hexagonal Tc$_{3}$Ge in P6$_{3}$/mmc by DFT (r2SCAN) -> density ρ 10.75 g/cc, cohesive energy E$_{c}$ 5.60 eV per atom, DOS(E$_{F}$) 1.15 per eV per atom